DFT results

Formula  Case  Method  Remark  Energy relative to AbC AbbA stacking [meV per unit cell]  Interlayer gap Δz between the interfacial atomic planes [angstrom]
a bilayer of GaSe-type GaInSe2 (Se-Ga-In-Se from the bottom) on ZrSe2 in AbC CaaC stacking  sites lettered from the bottom, anions in capitals, strained to a common lattice  rev-vdW-DF2  not checked against measurements; sensitive to the choice of valence shells  86.87  3.699